DFT results

crystal, space group, method, remark, formation energy per atom [eV per atom]
S2Se2SnTi, "Pm, No. 6", MACE-MPA-0 (machine-learned potential), doubtful: it includes the strain energy of another functional's geometry, -0.72
ZrNiSi2, Pmn21, PBE, doubtful: it includes the strain energy of another functional's geometry, -0.64
Mg5Zn, P2/m, PBEsol, -, -0.01
Al2N5Sc2Y, "R-3m, No. 166", r2SCAN, -, -1.69